Simulation summary

amorphous SiO2 with 4.1 OH/nm², inhibitor layer of pyrrole (bound by pyrrole + OH* → C4H4N* + H2O), A = 1.45 nm² per cell
functional: optB88-vdW//r2SCAN+rVV10
remark: r2SCAN+rVV10 missed its lab check on layers' densities and losses; one patch of a glass that a learned potential made; the full layer is unfavourable at 200 °C and 100 Pa; the slab has a lower form; this layer may not form
reaction energy per newly adsorbed molecule as the surface density rises from 2.1 to 2.8 molecules/nm²: 0.61 eV
reaction energy per newly adsorbed molecule as the surface density rises from 2.8 to 3.4 molecules/nm²: 1.03 eV

the aqueous cleavage of the Mo-O bond of MoO2(OH)-OMoO2OH (a cluster model of MoO3) by HBr, 3 further explicit waters, etchant at 1 mol/L, its parts already together, a path on which the metal first binds the new group
functional: ωB97M-V/C-PCM//B3LYP-D4
remark: this method missed its lab check; the change with temperature is unreliable; the vibrations don't confirm a saddle; the metal has fewer neighbors than in many solids, so may react far more easily than its film; the metal may hold too few waters; ωB97M-V's barriers on metals are below measured ones; forms with a further bridge, which can be much lower, were left out
log10 of the pseudo-first-order Eyring rate constant per bond in s⁻¹ at 80 °C and 1 mol/L preassociated etchant: 5.0

one K atom on a suspended graphene membrane with two adjacent carbon atoms missing
functional: RPBE on r2SCAN+rVV10 geometries
remark: not checked against measurements
penetration barrier through the sheet from the landing site: 7.44 eV

vacancy–substitutional complex V_Se–Mo_W in a freestanding 2H-WSe2 sheet
functional: HSE06
remark: not checked against measurements
formation energy when neutral (from bcc Mo, bcc W and solid Se): 2.56 eV